Relaxed structures from a DFT study of interstitial Cr at the Frank partial of vacancy type in Si (Fd-3m)

They can include metastable forms and reference structures, such as a clean host or a free molecule. Learned potentials proposed many of the starting structures, and made any amorphous part.

The defect in the dipole's cell (CrSi616, charge +2, net moment 4 μB), relaxed in r2SCAN:
617
Lattice="21.269 -20.057 -2.2998 19.0102 20.057 1.6686 0 0 15.3992" pbc="T T T"
Si 31.871 -7.054 -0.555
Si 34.045 -6.047 -0.587
Si 34.055 -3.652 -0.612
Si 29.666 -3.223 -0.6
Si 36.288 -2.788 -0.621
Si 22.999 -13.39 -0.361
Si 23.024 -11.041 -0.366
Si 29.719 -10.594 -0.447
Si 25.253 -10.179 -0.394
Si 25.27 -7.824 -0.393
Si 20.736 -7.301 -0.358
Si 27.466 -6.86 -0.427
Si 20.72 -4.995 -0.354
Si 27.524 -4.498 -0.437
Si 22.923 -4.223 -0.368
Si 18.589 -1.135 -0.365
Si 18.444 -17.278 -0.338
Si 20.717 -16.526 -0.346
Si 20.743 -14.176 -0.341
Si 16.193 -13.321 -0.302
Si 16.202 -10.959 -0.295
Si 18.485 -10.343 -0.329
Si 18.496 -8.025 -0.337
Si 14.02 -6.884 -0.295
Si 14.034 -4.55 -0.332
Si 16.34 -4.173 -0.345
Si 22.742 -1.946 -0.299
Si 11.763 -9.716 -0.195
Si 11.729 -7.327 -0.164
Cr 27.56 -1.887 -0.183
Si 24.841 -1.089 -0.224
Si 7.361 -6.053 -0.085
Si 24.846 1.178 -0.131
Si 7.393 -3.635 -0.044
Si 9.662 -2.887 -0.048
Si 2.824 -0.381 0.041
Si 27.125 1.413 0.032
Si 7.314 0.442 0.127
Si 9.55 -0.348 0.24
Si 30.77 0.391 1.113
Si 32.99 -0.426 1.209
Si 32.933 -2.865 1.317
Si 13.173 -1.368 1.275
Si 39.707 -0.379 1.303
Si 37.458 0.396 1.28
Si 30.737 -6.341 1.381
Si 30.77 -3.918 1.356
Si 15.452 -1.138 1.435
Si 30.633 2.927 1.378
Si 32.902 3.663 1.368
Si 32.928 6.081 1.408
Si 26.374 -13.258 1.537
Si 26.4 -10.882 1.527
Si 28.581 -9.886 1.487
Si 28.624 -7.496 1.492
Si 24.122 -7.143 1.541
Si 24.115 -4.814 1.544
Si 26.31 -3.865 1.525
Si 15.428 1.128 1.532
Si 28.558 7.355 1.487
Si 28.523 9.744 1.518
Si 21.867 -17.287 1.576
Si 24.125 -16.489 1.568
Si 17.324 -14.124 1.615
Si 24.145 -14.127 1.561
Si 19.601 -13.424 1.589
Si 19.625 -11.085 1.591
Si 21.88 -10.318 1.565
Si 15.113 -10.097 1.638
Si 21.894 -7.986 1.564
Si 15.107 -7.752 1.625
Si 17.397 -7.245 1.591
Si 17.415 -4.947 1.581
Si 19.635 -4.228 1.576
Si 12.966 -3.658 1.592
Si 19.604 -1.922 1.566
Si 21.748 -1.144 1.625
Si 17.535 1.953 1.607
Si 26.266 6.914 1.616
Si 21.802 10.362 1.65
Si 24.083 10.982 1.615
Si 24.096 13.343 1.624
Si 12.838 -10.646 1.712
Si 21.7 1.156 1.677
Si 17.358 4.232 1.679
Si 23.945 4.198 1.663
Si 12.775 4.422 1.738
Si 26.249 4.581 1.656
Si 19.558 5.011 1.67
Si 19.548 7.317 1.676
Si 14.994 7.81 1.714
Si 21.787 8.044 1.655
Si 15.027 10.169 1.715
Si 17.254 11.045 1.686
Si 17.285 13.397 1.683
Si 19.539 14.189 1.662
Si 19.568 16.539 1.669
Si 21.841 17.293 1.66
Si 8.414 -6.996 1.824
Si 10.66 -6.371 1.786
Si 10.661 -3.951 1.835
Si 25.981 -1.56 1.775
Si 23.843 1.927 1.778
Si 12.806 6.801 1.754
Si 10.57 10.597 1.768
Si 3.979 -3.551 1.91
Si 6.25 -2.802 1.899
Si 3.999 2.801 1.943
Si 10.694 3.148 1.931
Si 6.234 3.662 1.934
Si 6.244 6.056 1.909
Si 8.422 7.057 1.877
Si 6.2 -0.389 2.027
Si 27.686 0.121 1.995
Si 3.962 0.409 1.978
Si 10.566 0.683 2.221
Si 29.723 -0.666 2.948
Si 12.604 -0.118 3.143
Si 34.062 -3.653 3.244
Si 29.599 -3.135 3.241
Si 36.293 -2.788 3.232
Si 36.331 -0.395 3.199
Si 34.099 0.408 3.156
Si 31.874 -7.064 3.305
Si 34.046 -6.049 3.265
Si 34.04 2.822 3.277
Si 36.309 3.57 3.263
Si 29.629 3.98 3.342
Si 31.873 7.022 3.349
Si 29.72 -10.597 3.406
Si 27.478 -6.789 3.417
Si 27.519 -4.406 3.428
Si 16.449 -1.902 3.379
Si 29.627 6.399 3.388
Si 18.446 -17.276 3.513
Si 20.719 -16.523 3.504
Si 20.746 -14.173 3.51
Si 23.002 -13.384 3.489
Si 16.19 -13.323 3.548
Si 23.031 -11.032 3.485
Si 18.484 -10.344 3.521
Si 25.259 -10.16 3.455
Si 18.496 -8.025 3.514
Si 25.291 -7.8 3.457
Si 20.735 -7.302 3.494
Si 20.727 -4.995 3.496
Si 14.034 -4.55 3.518
Si 16.34 -4.173 3.505
Si 22.93 -4.221 3.488
Si 18.592 -1.135 3.482
Si 18.542 1.165 3.533
Si 14.22 1.584 3.452
Si 25.178 7.778 3.545
Si 25.174 10.122 3.533
Si 27.448 10.672 3.461
Si 16.201 -10.961 3.555
Si 14.02 -6.884 3.555
Si 22.729 -1.944 3.56
Si 20.685 1.94 3.594
Si 27.326 3.676 3.573
Si 13.976 3.871 3.639
Si 20.65 4.246 3.591
Si 16.163 4.824 3.614
Si 22.867 4.968 3.588
Si 16.161 7.151 3.631
Si 22.888 7.266 3.577
Si 18.387 8 3.606
Si 18.406 10.332 3.606
Si 13.886 10.887 3.646
Si 20.659 11.102 3.58
Si 13.915 13.264 3.636
Si 20.685 13.441 3.582
Si 16.141 14.138 3.611
Si 22.962 14.143 3.557
Si 16.162 16.501 3.604
Si 18.419 17.301 3.596
Si 11.763 -9.717 3.655
Si 11.729 -7.328 3.686
Si 24.818 -1.088 3.707
Si 24.843 1.178 3.727
Si 11.669 7.493 3.691
Si 11.708 9.883 3.688
Si 7.36 -6.053 3.765
Si 7.393 -3.635 3.806
Si 9.662 -2.887 3.802
Si 9.549 3.895 3.85
Si 9.563 6.326 3.801
Si 2.824 -0.381 3.891
Si 0.575 0.394 3.868
Si 27.123 1.379 3.881
Si 7.368 2.877 3.862
Si 7.314 0.442 3.977
Si 9.55 -0.348 4.091
Si 30.737 0.368 4.933
Si 32.972 -0.427 5.046
Si 13.175 -1.369 5.124
Si 37.465 0.397 5.135
Si 30.726 -6.319 5.222
Si 30.742 -3.886 5.173
Si 32.921 -2.864 5.16
Si 39.711 -0.379 5.156
Si 30.626 2.91 5.222
Si 32.895 3.657 5.217
Si 28.579 -9.875 5.333
Si 28.618 -7.483 5.329
Si 15.454 -1.138 5.284
Si 32.926 6.076 5.258
Si 28.557 7.354 5.337
Si 21.867 -17.286 5.426
Si 24.125 -16.488 5.418
Si 24.146 -14.125 5.411
Si 19.601 -13.424 5.439
Si 26.374 -13.254 5.386
Si 19.626 -11.085 5.44
Si 26.401 -10.878 5.375
Si 21.88 -10.318 5.414
Si 21.897 -7.986 5.413
Si 17.396 -7.246 5.441
Si 24.124 -7.14 5.389
Si 17.416 -4.948 5.43
Si 24.123 -4.813 5.403
Si 19.635 -4.229 5.425
Si 26.31 -3.861 5.377
Si 12.966 -3.658 5.441
Si 19.595 -1.924 5.419
Si 15.429 1.128 5.38
Si 28.523 9.742 5.368
Si 17.323 -14.124 5.464
Si 15.112 -10.098 5.488
Si 15.106 -7.753 5.475
Si 21.735 -1.147 5.484
Si 21.696 1.154 5.528
Si 17.537 1.953 5.454
Si 17.358 4.231 5.529
Si 23.947 4.197 5.512
Si 26.253 4.568 5.496
Si 19.557 5.01 5.519
Si 26.268 6.905 5.461
Si 19.549 7.316 5.526
Si 21.787 8.044 5.505
Si 21.802 10.362 5.499
Si 17.254 11.046 5.536
Si 24.083 10.983 5.465
Si 24.096 13.344 5.474
Si 17.285 13.397 5.533
Si 19.539 14.189 5.512
Si 19.568 16.539 5.519
Si 21.84 17.293 5.51
Si 12.837 -10.647 5.561
Si 10.66 -6.371 5.636
Si 26.081 -1.575 5.584
Si 23.837 1.927 5.634
Si 12.775 4.423 5.588
Si 12.806 6.801 5.604
Si 14.994 7.81 5.564
Si 15.027 10.17 5.566
Si 10.573 10.591 5.623
Si 8.414 -6.997 5.673
Si 10.662 -3.951 5.685
Si 6.25 -2.802 5.748
Si 8.422 7.055 5.728
Si 3.979 -3.55 5.76
Si 3.96 0.408 5.829
Si 3.999 2.801 5.793
Si 10.694 3.148 5.781
Si 6.233 3.661 5.784
Si 6.244 6.055 5.76
Si 6.199 -0.389 5.877
Si 27.691 0.136 5.87
Si 10.567 0.683 6.071
Si 29.723 -0.669 6.802
Si 36.322 -0.394 7.045
Si 12.605 -0.118 6.993
Si 34.085 0.406 6.997
Si 31.866 -7.05 7.146
Si 34.043 -6.046 7.113
Si 34.054 -3.651 7.089
Si 29.595 -3.136 7.089
Si 36.288 -2.787 7.079
Si 34.037 2.82 7.125
Si 36.307 3.569 7.112
Si 16.445 -1.903 7.231
Si 29.626 3.976 7.186
Si 29.627 6.396 7.236
Si 31.872 7.021 7.198
Si 23.002 -13.384 7.338
Si 23.031 -11.033 7.334
Si 29.717 -10.59 7.253
Si 25.259 -10.16 7.305
Si 25.292 -7.8 7.305
Si 20.736 -7.301 7.342
Si 27.481 -6.793 7.266
Si 20.726 -4.995 7.346
Si 27.516 -4.414 7.276
Si 22.926 -4.218 7.336
Si 18.586 -1.135 7.335
Si 14.222 1.584 7.301
Si 27.448 10.672 7.31
Si 18.444 -17.276 7.363
Si 20.717 -16.523 7.354
Si 20.746 -14.174 7.359
Si 16.19 -13.323 7.397
Si 16.201 -10.961 7.405
Si 18.483 -10.344 7.37
Si 18.496 -8.025 7.363
Si 14.019 -6.884 7.405
Si 14.034 -4.55 7.368
Si 16.341 -4.173 7.354
Si 22.745 -1.94 7.407
Si 18.539 1.165 7.383
Si 20.682 1.94 7.443
Si 27.323 3.683 7.424
Si 20.65 4.246 7.441
Si 22.867 4.969 7.435
Si 22.888 7.267 7.426
Si 25.178 7.775 7.39
Si 25.174 10.12 7.38
Si 20.659 11.102 7.429
Si 20.685 13.441 7.432
Si 22.962 14.144 7.407
Si 18.421 17.301 7.448
Si 11.763 -9.717 7.504
Si 11.729 -7.328 7.536
Si 24.849 -1.109 7.484
Si 13.976 3.871 7.489
Si 16.164 4.824 7.464
Si 16.161 7.151 7.481
Si 11.67 7.491 7.543
Si 18.387 8 7.455
Si 11.71 9.88 7.541
Si 18.406 10.332 7.456
Si 13.887 10.887 7.497
Si 13.916 13.264 7.487
Si 16.142 14.138 7.462
Si 16.164 16.501 7.456
Si 7.361 -6.053 7.614
Si 24.835 1.157 7.575
Si 7.393 -3.635 7.656
Si 9.662 -2.887 7.652
Si 2.824 -0.381 7.743
Si 0.575 0.394 7.721
Si 27.111 1.393 7.73
Si 7.369 2.877 7.712
Si 9.55 3.895 7.7
Si 9.563 6.325 7.652
Si 7.314 0.441 7.827
Si 9.551 -0.349 7.94
Si 30.739 0.369 8.78
Si 32.971 -0.426 8.897
Si 30.741 -3.885 9.019
Si 32.919 -2.863 9.01
Si 13.174 -1.368 8.975
Si 39.703 -0.379 9.006
Si 37.452 0.396 8.985
Si 30.725 -6.318 9.072
Si 15.452 -1.138 9.135
Si 30.625 2.911 9.069
Si 32.894 3.657 9.066
Si 32.925 6.076 9.106
Si 26.374 -13.255 9.236
Si 26.401 -10.878 9.224
Si 28.579 -9.875 9.184
Si 28.618 -7.484 9.179
Si 24.123 -7.141 9.236
Si 24.122 -4.814 9.249
Si 26.309 -3.863 9.223
Si 15.428 1.128 9.231
Si 28.556 7.354 9.184
Si 28.523 9.743 9.216
Si 21.867 -17.286 9.275
Si 24.125 -16.488 9.268
Si 17.322 -14.125 9.314
Si 24.146 -14.125 9.26
Si 19.6 -13.424 9.289
Si 19.625 -11.086 9.29
Si 21.879 -10.318 9.263
Si 15.112 -10.098 9.337
Si 21.897 -7.986 9.262
Si 15.106 -7.753 9.324
Si 17.396 -7.246 9.29
Si 17.416 -4.948 9.28
Si 19.635 -4.23 9.275
Si 12.966 -3.658 9.291
Si 19.597 -1.924 9.268
Si 21.739 -1.148 9.325
Si 17.535 1.953 9.305
Si 26.249 4.578 9.343
Si 26.266 6.911 9.311
Si 21.802 10.362 9.349
Si 24.084 10.982 9.314
Si 24.096 13.343 9.323
Si 12.837 -10.647 9.411
Si 26.074 -1.575 9.397
Si 21.691 1.153 9.378
Si 17.358 4.232 9.379
Si 23.945 4.197 9.36
Si 12.776 4.421 9.439
Si 19.557 5.01 9.369
Si 19.549 7.317 9.375
Si 14.995 7.809 9.414
Si 21.787 8.044 9.354
Si 15.028 10.169 9.416
Si 17.255 11.045 9.386
Si 17.285 13.397 9.384
Si 19.54 14.189 9.362
Si 19.569 16.539 9.369
Si 21.841 17.293 9.361
Si 8.414 -6.997 9.523
Si 10.659 -6.371 9.486
Si 10.661 -3.951 9.535
Si 23.83 1.927 9.473
Si 12.807 6.799 9.455
Si 10.569 10.601 9.468
Si 3.98 -3.551 9.61
Si 6.25 -2.802 9.598
Si 3.999 2.802 9.643
Si 10.694 3.147 9.631
Si 6.234 3.663 9.633
Si 6.244 6.057 9.609
Si 8.421 7.06 9.576
Si 6.201 -0.389 9.727
Si 27.681 0.133 9.703
Si 3.963 0.409 9.678
Si 10.566 0.683 9.921
Si 29.709 -0.667 10.641
Si 12.604 -0.118 10.843
Si 34.057 -3.651 10.935
Si 29.59 -3.132 10.931
Si 36.289 -2.787 10.929
Si 36.312 -0.394 10.9
Si 34.07 0.407 10.854
Si 31.868 -7.056 10.992
Si 34.043 -6.047 10.963
Si 34.033 2.822 10.974
Si 36.305 3.568 10.962
Si 29.624 3.98 11.033
Si 31.871 7.021 11.047
Si 29.719 -10.595 11.101
Si 27.477 -6.791 11.116
Si 27.515 -4.41 11.123
Si 16.447 -1.903 11.08
Si 29.626 6.399 11.084
Si 18.444 -17.276 11.211
Si 20.718 -16.524 11.203
Si 20.746 -14.174 11.208
Si 23.001 -13.385 11.188
Si 16.189 -13.324 11.247
Si 23.03 -11.033 11.183
Si 18.483 -10.344 11.22
Si 25.259 -10.161 11.154
Si 18.495 -8.026 11.212
Si 25.29 -7.802 11.152
Si 20.735 -7.302 11.191
Si 20.727 -4.996 11.197
Si 14.033 -4.55 11.217
Si 16.339 -4.173 11.203
Si 22.93 -4.222 11.185
Si 18.589 -1.135 11.184
Si 18.538 1.165 11.234
Si 14.221 1.584 11.152
Si 25.177 7.777 11.241
Si 25.174 10.122 11.231
Si 27.448 10.672 11.159
Si 16.2 -10.961 11.254
Si 14.019 -6.884 11.254
Si 22.732 -1.946 11.257
Si 24.828 -1.094 11.28
Si 20.68 1.941 11.294
Si 27.32 3.693 11.27
Si 13.976 3.87 11.339
Si 20.65 4.247 11.29
Si 16.164 4.824 11.314
Si 22.867 4.969 11.284
Si 16.162 7.151 11.331
Si 22.888 7.267 11.276
Si 18.388 7.999 11.305
Si 18.406 10.331 11.306
Si 13.886 10.888 11.346
Si 20.659 11.102 11.279
Si 13.913 13.265 11.335
Si 20.686 13.44 11.282
Si 16.14 14.139 11.311
Si 22.962 14.143 11.257
Si 16.162 16.502 11.303
Si 18.419 17.302 11.296
Si 11.763 -9.717 11.354
Si 11.729 -7.328 11.385
Si 24.821 1.169 11.423
Si 11.669 7.493 11.39
Si 11.708 9.883 11.386
Si 7.361 -6.054 11.464
Si 7.393 -3.636 11.506
Si 9.662 -2.888 11.502
Si 9.549 3.895 11.549
Si 9.563 6.327 11.499
Si 2.824 -0.381 11.591
Si 0.575 0.394 11.568
Si 27.097 1.401 11.551
Si 7.369 2.877 11.561
Si 7.315 0.442 11.677
Si 9.551 -0.349 11.79
Si 30.692 0.379 12.627
Si 30.757 -3.898 12.839
Si 13.174 -1.369 12.825
Si 32.943 -0.425 12.754
Si 37.459 0.396 12.831
Si 30.728 -6.328 12.919
Si 32.925 -2.862 12.857
Si 39.707 -0.379 12.854
Si 30.617 2.922 12.921
Si 32.892 3.657 12.916
Si 28.579 -9.883 13.032
Si 28.619 -7.493 13.022
Si 15.452 -1.139 12.985
Si 32.923 6.076 12.957
Si 28.557 7.354 13.034
Si 21.867 -17.287 13.125
Si 24.125 -16.489 13.117
Si 24.145 -14.127 13.109
Si 19.6 -13.424 13.138
Si 26.373 -13.258 13.085
Si 19.625 -11.085 13.139
Si 26.399 -10.882 13.072
Si 21.879 -10.319 13.113
Si 21.895 -7.986 13.111
Si 17.397 -7.245 13.14
Si 24.124 -7.144 13.084
Si 17.414 -4.947 13.129
Si 24.121 -4.815 13.104
Si 19.633 -4.229 13.123
Si 26.314 -3.855 13.073
Si 12.966 -3.658 13.141
Si 19.598 -1.923 13.118
Si 15.428 1.127 13.081
Si 28.523 9.743 13.067
Si 17.323 -14.124 13.163
Si 15.112 -10.097 13.187
Si 15.106 -7.753 13.174
Si 26.029 -1.541 13.205
Si 21.741 -1.144 13.177
Si 21.69 1.157 13.229
Si 17.536 1.953 13.156
Si 17.358 4.231 13.229
Si 23.945 4.2 13.21
Si 26.25 4.578 13.196
Si 19.558 5.01 13.219
Si 26.266 6.913 13.161
Si 19.549 7.317 13.226
Si 21.787 8.044 13.204
Si 21.802 10.362 13.199
Si 17.254 11.045 13.235
Si 24.084 10.982 13.164
Si 24.096 13.343 13.174
Si 17.285 13.397 13.232
Si 19.539 14.189 13.212
Si 19.568 16.539 13.218
Si 21.84 17.293 13.21
Si 12.837 -10.646 13.261
Si 10.66 -6.371 13.336
Si 23.83 1.93 13.33
Si 12.775 4.423 13.288
Si 12.806 6.801 13.303
Si 14.994 7.81 13.263
Si 15.027 10.17 13.265
Si 10.57 10.596 13.317
Si 8.414 -6.997 13.373
Si 10.661 -3.951 13.385
Si 6.25 -2.802 13.448
Si 8.421 7.057 13.426
Si 3.979 -3.551 13.459
Si 27.708 0.196 13.547
Si 3.962 0.409 13.527
Si 3.999 2.801 13.492
Si 10.694 3.148 13.481
Si 6.234 3.662 13.483
Si 6.244 6.056 13.458
Si 6.2 -0.389 13.576
Si 10.566 0.683 13.77
Si 29.76 -0.657 14.55
Si 36.319 -0.394 14.742
Si 12.604 -0.118 14.693
Si 34.08 0.406 14.695
Si 34.035 2.821 14.824
Si 36.307 3.568 14.811
Si 16.446 -1.903 14.93
Si 29.626 3.982 14.891
Si 29.627 6.402 14.936
Si 31.873 7.022 14.898
Si 14.22 1.585 15.001
Si 27.449 10.671 15.01
Si 18.539 1.165 15.085
Si 20.681 1.942 15.147
Si 27.319 3.709 15.13
Si 20.65 4.247 15.141
Si 22.868 4.969 15.136
Si 22.888 7.267 15.127
Si 25.178 7.776 15.093
Si 25.174 10.121 15.082
Si 20.659 11.102 15.129
Si 20.685 13.441 15.132
Si 22.962 14.143 15.107
Si 18.419 17.301 15.146
Si 13.976 3.871 15.188
Si 16.164 4.824 15.163
Si 16.161 7.151 15.181
Si 11.669 7.493 15.241
Si 18.387 8 15.155
Si 11.708 9.883 15.236
Si 18.406 10.332 15.155
Si 13.886 10.888 15.195
Si 13.915 13.264 15.184
Si 16.141 14.138 15.16
Si 16.162 16.501 15.153
Si 9.563 6.326 15.35
Si 0.576 0.394 15.417
Si 7.368 2.877 15.411
Si 9.549 3.895 15.399
